First-principles data

At the r²SCAN+rVV10 level, fluorinated α-Al₂O₃(0001) (15.3 bridging F nm⁻²) after exchange of 4.4 O nm⁻² for 2 F apiece (lateral cell area of 1.37 nm²) (remark: a rebuilt layer, which a real surface needn't reach; from a provisional projection) shows an average ICOHP of intact back bonds to F and O before modification, for surface Al that bonds to 1 added F of -4.59 eV and a ⟨ICOHP⟩ after modification (intact back bonds to F and O, surface Al with 1 added F) of -4.83 eV.